When an O atom (bonded to 1 Ga and 3 Zn; 3.06 Å from the defect) at an O vacancy (charge 0; the missing O was bonded to 2 In and 1 Zn; nearest metals Zn at 1.6 Å, In at 1.9 Å, In at 1.9 Å, Ga at 3.3 Å and Zn at 3.6 Å) in a-InGaZnO₄ (cooling rate 3 K/ps) is calculated with LAK on r2SCAN geometries (remark: such values missed their lab check; a learned potential made the glass), the C_Q(¹⁷O) is -2.58 MHz.